DFT results

Cu6Al2Si [Immm] by r2SCAN meta-GGA => resistivity–MFP product 12.1 10⁻¹⁶ Ω m², ρλ along the best axis 9.7 10⁻¹⁶ Ω m², product of bulk resistivity and mean free path along the least favourable axis 18.3 10⁻¹⁶ Ω m², current spin polarization P (majority minus minority) 0.00 %